DFT results

compound & space group & case & functional & remark & result \\
\hline
hcp hafnium & P6$_3$/mmc & - & HSE & without LO-TO splitting & highest-frequency Γ mode without LO–TO splitting 97 1/cm \\
Cu2 Y1 Zr1 & Fm$\bar{3}$m & - & HISS & doubtful & total magnetic moment per atom 0.41 Bohr magnetons per atom \\
Cd3 Mg1 S1 Te3 & P3m1 & - & PET-MAD-S 1.6+D3(BJ) (machine-learned potential) & - & G$_{Hill}$ 10.63 GPa; Young's modulus E in the Hill approximation 29.45 GPa; single-crystal elastic constant C11 58.88 GPa; single-crystal elastic constant C12 36.11 GPa; single-crystal elastic constant C13 30.60 GPa; single-crystal elastic constant C33 71.27 GPa \\
In1 Li1 Pd1 Zr1 & F$\bar{4}$3m & - & HSE & - & calculated E$_g$ (direct) 1.438 eV \\
wurtzite GaN & P63mc & -1.2% uniaxial strain along [1-100] & r²SCAN & - & average strain perpendicular to the loading direction 0.303 % \\
In1 K2 Lu1 O4 & P2/m & - & optB88-vdW & - & cell volume per atom 15.2 Å³/atom \\
In1 N1 Sn2 & R3m & - & LDA & - & calculated E$_g$ 0.00 eV \\
Mg3 Nb2 Pt6 Ta1 & Cmmm & - & SevenNet-l3i5 (machine-learned potential) & - & B$_0$ 131 GPa \\